Compound	Symmetry	System	Method	Remark	Result
HfMn6Ge6	P6/mmm	neutral Mn-on-Ge antisite (site 1 of 3), 39-atom cell, from the pure elements	PBEsol	doubtful	E_f 1.10 eV
scheelite-type strontium molybdate	I4₁/a	hydrogen at the oxygen position (HO), 6.25% H	PBEsol	-	total magnetization of the cell 1 μ_B
TaNbCo₃Cu	Amm2	tungsten at the tantalum position (WTa), 1 in 6	HSE06	doubtful: the cells may differ in a second way, such as a distortion that only some of them made, so their differences needn't come from the stated change	energy of substitution 0.30 eV
VFePt₂(001)	Pmmn	9.4 Å film	SevenNet-0 (machine-learned potential)	-	E_surf 1.27 J/m2
Na₂MnSnO₄	P2/m	iron at the manganese position (FeMn), 1 in 4	r²SCAN	-	DOS near EF (about ±0.4 eV) 0.056 states/eV per atom; near-EF spin polarization -48.77 %; total magnetization of the cell 19.02 μ_B; maximum spin magnetic moment on a single atom 4.386 μ_B
Zr3N4	R-3m	O substituting for N (3-fold site), 1 in 28	r2SCAN+D3(BJ)-ATM	-	energy of substitution -1.87 eV
RhNiSi₄	R-3m	-	r2SCAN+rVV10	-	volume 13.9 Å3/atom
CaGaAlS₄	C2/c	tin at the gallium position (SnGa), 1 in 6	PBEsol+D3	doubtful	calculated largest gap near EF 0.694 eV
TiSi₃O₈	P2/m	nitrogen at the oxygen position (NO) (site 4 of 4), 12.5% N	r²SCAN	-	total magnetization of the cell 1 μ_B
NaAlSnPbO₆	R3	-	PBEsol	-	Voigt–Reuss–Hill shear modulus 70.20 GPa; E_Hill 178.4 GPa; single-crystal elastic constant C11 244.6 GPa; single-crystal elastic constant C12 102.8 GPa; single-crystal elastic constant C13 70.85 GPa; single-crystal elastic constant C33 202.1 GPa
Ir₃Co₁₁	P-6m2	-	PBEsol+DMFT	-	largest local d moment surviving at long times in the paramagnet 0.800 μ_B; largest instantaneous d-electron local moment 1.636 μ_B
trirutile nickel tantalate	-	lead at the nickel position (PbNi), 1 in 4	mBEEF	-	calculated largest gap near EF 0.909 eV; calculated gap between the highest occupied and lowest unoccupied levels 0.909 eV
tantalum pentoxide	Cmmm	scandium at the tantalum position (ScTa), 1 in 12	r²SCAN	-	cell parameter a 3.854 angstrom; unit cell dimension b 13.06 angstrom; length of lattice vector c 3.879 angstrom; mean dopant-site bond length (CN = 6) 2.076 angstrom; change in cell volume per atom 1.172 %
MgZn2-type BaMg₂(10-10)	-	5.7 Å film	r²SCAN	-	calculated bandgap energy 0.00 eV
LaYAsSb(11-20)	R3m	4.3 Å film	HSE12s	-	calculated smallest valence-to-conduction band gap at the same k-point 1.434 eV
Ag₃NbSe₂Te₂	Cmm2	lead at the silver position (PbAg) (site 2 of 2), 1 in 12	r2SCAN+rVV10	-	total magnetization of the cell 1 μ_B; maximum spin magnetic moment on a single atom 0.260 μ_B